Compound	Space group	System	Method	Remark	Result
aqueous cleavage of the Si-Si bond of SiH-Si at a corner of a ten-atom cage cut from silicon and capped with H, as on a (111) face (a cluster model of silicon) by water	-	associative pathway in pure water, 3 extra explicit H2O	LC-ωPBE-D3(BJ)/SMD//B3LYP-D4	this method missed its lab check; in ωB97M-V/SMD it lies below a neighboring minimum, so is no barrier from that side	G_rel of the 1st TS (Si–O formation with 2-fold H transfer, 25 °C, separated reactants as reference) 122.9 kJ/mol; ΔG(separated reactants → TS3) at 25 °C with 2 H transfers in TS3 141.2 kJ/mol
free-standing (101) slab of tetragonal (P42/nmc) HfO2 with 2 cation layers	-	H2O adsorbed on both surfaces at 4 per 45 Å² each, indexed to lattice parameters 3.6, 3.6 and 5.2 Å	r2SCAN+rVV10	not checked against measurements; it may have no barrier to the lower form; only metastable	energy above the monoclinic bulk (space group P21/c), with H2O referenced to the free molecule at 0 K -95.4 meV per cation; excess energy over the most stable geometry identified for the same slab 34 meV per cation
H-terminated Ge(100)-(2×1) with one H per dimer atom	-	reaction Ge-H* + WF6 → Ge-WF5* + HF (ligand exchange on a hydrogen-ended surface), cell cross-section 1.28 nm² parallel to the surface	transition-state theory on r2SCAN+rVV10	not checked against measurements	log10(rate/s⁻¹) per free site from the gas at 1 Torr, 100 °C -15.3; log10(rate/s⁻¹) per free site from the gas at 1 Torr, 200 °C -11.7; log10(rate/s⁻¹) per free site from the gas at 1 Torr, 300 °C -9.4; log10(rate/s⁻¹) per free site from the gas at 1 Torr, 400 °C -7.7; log10 k (s⁻¹) for barrier crossing from the adsorbed state, 100 °C -8.9; log10 k (s⁻¹) for barrier crossing from the adsorbed state, 200 °C -4.5
F/MoSi2(10-11) (atomic adlayer, Si-terminated hexagonal-phase substrate)	-	1.07 nm² of surface per periodic cell	RPBE//rev-vdW-DF2	not checked against measurements; the surface itself rearranges; at best metastable in rev-vdW-DF2; may be far too high, as forms that rebuild the surface were set aside	mean formation energy per adsorbate at 15.0 per nm², against F2(g) -3.60 eV; mean formation energy per adsorbate at 16.9 per nm², against F2(g) -3.52 eV; mean formation energy per adsorbate at 19.7 per nm², against F2(g) -3.41 eV
clean Ru(0001)	-	reaction HfCp(NMe2)3 → C11H22HfN3* + H* (by C-H scission; HfCp(NMe2)3 = (cyclopentadienyl)tris(dimethylamido)hafnium) at a full inhibitor layer of butanethiol (bound by BuSH → C4H9S* + ½ H2; 5.7 per nm²), less one molecule per cell,, supercell area 1.57 nm², p_gas = 10 Pa	transition-state theory on r2SCAN+rVV10	not checked against measurements; a higher saddle may lie on the way; a product has no bond to the surface, and might desorb; an unconfirmed saddle; assumes that the H is carried off; with estimated vibrations	log10 of the net rate per site in s⁻¹ at 150 °C, ignoring competing reactions -26.3; log10 of the net rate per site in s⁻¹ at 250 °C, ignoring competing reactions -22.6; log10 of the net rate per site in s⁻¹ at 350 °C, ignoring competing reactions -20.1
O2 on alpha-cristobalite SiO2(101) bearing 4.9 surface Si-CH3 groups per nm²	-	molecular adsorption, coverage 0.61 nm⁻²	rev-vdW-DF2//r2SCAN+rVV10	not checked against measurements; at best metastable, as a reacted form is lower in r2SCAN+rVV10	adsorption energy E_ads (negative = exothermic) -0.08 eV
single Li atom on free-standing monolayer 1H-MoSe2 with one Se of the top layer substituted by O	-	-	rev-vdW-DF2 on r2SCAN+rVV10 geometries	not checked against measurements	penetration barrier from above, relative to the landing site 3.88 eV; through-sheet diffusion barrier from below, starting at the landing site 3.34 eV
bare RuAl(110) surface	-	C atom (bonded to H, 2 C and Zr; one of 5 alike) of intact adsorbed ZrCp(NMe2)3, θ = 1.00 nm⁻²	PBEsol ΔSCF on r2SCAN+rVV10 geometries	its lab check passed, but had no case like this; the hole is probably overscreened in this small cell; a charge-transfer final state, so the main line may lie higher	C 1s XPS peak position on a Fermi-referenced binding-energy scale calibrated with one measured line 284.98 eV
GeAsSe	Pnna	point defect N_Se	r2SCAN+rVV10	-	shortest N–Ge separation, defect charge +1 1.92 angstrom; displacement of N from the lattice site in charge state +1 1.37 angstrom; shortest N–Ge separation, defect charge 0 1.84 angstrom; displacement of N from the lattice site in charge state 0 0.66 angstrom; shortest N–Ge separation, defect charge -1 1.81 angstrom; displacement of N from the lattice site in charge state -1 0.50 angstrom
Ti5Si3	P63/mcm	dissolved Pt, rich limits set by the pure elements or spontaneous vacancies, ignoring other compounds	DFT-r2SCAN	this method missed its lab check; a lower electronic state may exist; this route is in doubt	activation energy for Ti-vacancy-mediated diffusion at equilibrium under Ti-rich conditions, referenced to the most stable site 7.32 eV; equilibrium Ea for Ti-vacancy-assisted diffusion from the ground-state site, Si-rich 3.88 eV
CuAu-ordered Ga0.5Al0.5As	P-4m2	point defect Au_i, ordered alloy, elemental reference states for all atomic chemical potentials	r2SCAN with HSE06 band edges	a lower state may be missing; not checked against measurements	defect formation energy with EF halfway between the VBM and CBM 2.43 eV; preferred defect charge q with the electron chemical potential at mid-gap 1 e
pristine CoSi2(111) terminated by a complete Si–Co–Si triple layer	-	surface Co atom (bonded to H and 7 Si; 0.5 Å below the adsorbate-free surface's top heavy atom) beside reacted SiHMe3 (split into C3H9Si (on Co) and H (on Co and Si)), θ = 0.91 nm⁻²	RPBE ΔSCF on r2SCAN+rVV10 geometries	its lab check passed, but had no case like this; its calibration, in a metal, may not carry over; other products may be lower	Co 2p3/2 XPS peak position on a Fermi-referenced binding-energy scale calibrated with one measured line 778.50 eV
HF2⁻-mediated Ge–Si bond scission in the SiGe model cluster Ge(SiH3)(OH)2-SiH3 in water	-	plus 3 explicit H2O, etchant conc. 1 M, proceeding associatively	PBE0-D3(BJ)/SMD//B3LYP-D4	this method missed its lab check; ωB97M-V's barriers for Ge and SiGe are far above those from measured etch rates	Gibbs free energy of activation ΔG‡ at 25 °C for the greatest climb from the reactants or any previously reached minimum 130.4 kJ/mol; log10(k_Eyring/s⁻¹) per bond at 25 °C with 1 mol/L etchant -10.1
dissociation of Ta(NH2)F3* into Ta(NH2)F2* and F* on N-terminated ε-TaN(10-11)	-	-	RPBE//rev-vdW-DF2	this method puts whole depositions too far uphill	reaction energy E_rxn, non-interacting separate adsorbates -0.58 eV
F on O's site in amorphous Ga-Zn oxide (Ga:Zn = 2:1)	-	at an O site originally bonded to Ga at 1.85 Å, Ga at 1.92 Å, Zn at 2.20 Å, Zn at 2.24 Å, Fermi level at the conduction band minimum, against ½F2 and ½O2	DFT-HSE06	a learned potential made the glass; not checked against measurements; one site in one model; may include the glass's own relaxation	E_f (q = +1) -0.13 eV
gas-phase dissociative electron attachment e⁻ + Ru(CO)4(NMe3) → Ru(CO)4⁻ + NMe3	-	-	B2GP-PLYP-D3(BJ)//ωB97X-D3(BJ)	not checked against measurements	thermodynamic threshold energy at 0 K -0.78 eV
structurally amorphous RhSi	-	structure obtained by quenching the liquid	r2SCAN on PBEsol geometries	not fully relaxed; a learned potential made the glass	approximate fractional Rh character of the projected DOS at εF 86 %; approximate fractional Si character of the projected DOS at εF 14 %
hexagonal GaN	-	point defect N_i, spin-polarized, total moment 1 μB at charge state +2 and 2 μB at charge state +1	DD-r2SCAN	-	mass-weighted structural difference ΔQ = (Σ mi ΔR_i²)^½ between charge states +2 and +1 2.42 amu^½ Å; maximum atomic displacement between charge states +2 and +1 0.20 angstrom
ZnF2(110) slab	-	reaction Zn* + F* + HNMe2(g) → Zn(NMe2)* + HF(g) at a top Zn atom (originally bonded to 5 F), simulation cell with a 1.65 nm² cross-section parallel to the surface	RPBE//r2SCAN+rVV10	not checked against measurements	energy of reaction for ligand uptake 1.79 eV
otherwise clean Al0.25Ga0.75N(10-10) surface	-	reaction Mg(C5H5)2(g) + NH2* → NH(MgC5H5)* + C5H6(g) (exchange with a surface group; the two bonds swap partners) at a surface Ga atom, neighbouring N capped by H, 1.29 nm² simulation cell	r2SCAN+rVV10	crowded by its periodic images; one random arrangement of the alloy; the saddle covers only a later part of the step	Bader charge of the reacting N atom at the transition state -1.56 e; Bader charge of the reacting H atom at the transition state 0.25 e; Bader charge of the reacting Mg atom at the transition state 1.71 e
low-density amorphous structure of InGaZnO4 at 5.53 grams per cubic centimetre	-	Ga atom (neighbours O at 1.86, 1.94, 2.02 and 2.07 Å; H at 1.61 Å; nearest metal Ga at 2.76 Å; 1.61 Å from the defect) at interstitial H (charge -1; as H on metal; nearest metals Ga at 1.6 Å, Zn at 1.7 Å, Ga at 3.1 Å, Ga at 3.1 Å and Ga at 3.1 Å)	DFT-r2SCAN	such values missed their lab check; a learned potential made the glass; usually not the lowest form at this charge	C_Q (e²qQ/h) of ⁷¹Ga -17.4 MHz; ηQ 0.69
zinc-blende AlP	F-43m	point defect Ta_Al, charge q = 0, 2S = 2	DFT-HSE06	-	Ta–P distance to the 4 nearest P neighbors 2.44 angstrom; Ta–P stretching force constant for the 4 nearest P neighbors 9.7 eV/Å²
monoclinic (P21/c) HfO2 with Cd on 6.25% of the cation sites and compensating vacancies on 3.12% of the O sites	-	stress-free, one quasi-random Hf30Cd2O62 cell	DFT-PBEsol	not checked against measurements	energy above the polar orthorhombic phase (Pca2_1) -48.0 meV per formula unit
GeCl4 + AlH3 → GeHCl3 + AlH2Cl (gas-phase ligand exchange)	-	-	transition-state theory with Eckart tunneling on PBE0-D3(BJ)//ωB97X-D3(BJ)	not checked against measurements; part of the path wasn't followed, so the barrier may be higher; overstated, as the saddle lies below the reactants	log10(k∞/cm³ molecule⁻¹ s⁻¹) at 100 °C -11.3; log10(k∞/cm³ molecule⁻¹ s⁻¹) at 200 °C -11.7; log10(k∞/cm³ molecule⁻¹ s⁻¹) at 300 °C -11.9; log10(k∞/cm³ molecule⁻¹ s⁻¹) at 400 °C -12.0